Calculated properties

Compound; Symmetry; Case; Theory; Remark; Result
tetragonal MgIn5Se8; I-4m2; V_Se^0 (next to 3 In and 1 Mg), 28-atom simulation cell, with respect to the elemental phases; r²SCAN+SOC; doubtful: it includes the strain energy of another functional's geometry; defect formation enthalpy ΔHf 2.89 eV
TiMo8; C2/m; (100) surface, 18.0 Å film; PBEsol; -; specific surface energy 3.39 J m⁻²